Simulation summary

We ran r2SCAN ΔSCF on r2SCAN+rVV10 geometries on a surface Al atom (bonded to 3 O, and to O of the adsorbate; 0.4 Å above the adsorbate-free surface's top heavy atom) beside reacted acetylacetone (enol) (split into C5H7O2 (on Al) and H (on O)) on clean (0001) face of Al2O3 in the alpha phase (0.73 nm⁻² coverage) (remark: other products may be lower) and found that its aluminum 2p3/2 core-electron binding energy shift (ΔCEBE) from the same level in the substrate is -0.09 eV, its Al 2p3/2 core-level shift excluding final-state screening, relative to the same line of the substrate is -0.42 eV and its relaxation contribution to the Al 2p3/2 chemical shift with respect to the substrate peak is 0.33 eV.